{"compound": "Ca8AgGa2", "space_group": "C2/m", "method": "DFT-r2SCAN", "CIELAB lightness L*": 79, "CIE 1976 a* coordinate": -1, "yellowness (b*)": -2, "colour coordinate C* (CIELAB)": 2}